First-principles data

r2SCAN gives La6Ge2RuS14 in P3 a stiffness coefficient c15 of -0.4 GPa.
r2SCAN+rVV10 gives Bi3Pd2Sr3 in Cmcm a stiffness coefficient c44 of 27.6 GPa, a stiffness coefficient c55 of 31.4 GPa and a stiffness coefficient c66 of 28.0 GPa.
r2SCAN+rVV10 predicts that C3H5N4NaO6 in P21/c has a stiffness coefficient c11 of 25.2 GPa, a stiffness coefficient c12 of 12.5 GPa, a stiffness coefficient c13 of 15.8 GPa, a stiffness coefficient c22 of 41.3 GPa, a stiffness coefficient c23 of 18.4 GPa and a stiffness coefficient c33 of 35.9 GPa.
r2SCAN gives RuGaSr4O8 in Cmmm a stiffness coefficient c11 of 215 GPa, a stiffness coefficient c12 of 87.4 GPa, a stiffness coefficient c13 of 71.6 GPa, a stiffness coefficient c22 of 249 GPa, a stiffness coefficient c23 of 86.8 GPa and a stiffness coefficient c33 of 214 GPa.